DFT results

| Crystal | Space group | Method | Pressure coefficient of the highest-frequency mode [cm-1/GPa] | Gruneisen parameter of the highest phonon mode | Smallest Gruneisen parameter of phonon modes at 50 cm-1 and above | B [GPa] |
|---|---|---|---|---|---|---|
| Sr2MnGe2O7 | P-421m | r2SCAN+U | 9.0 | 0.84 | 0.0 | 80 |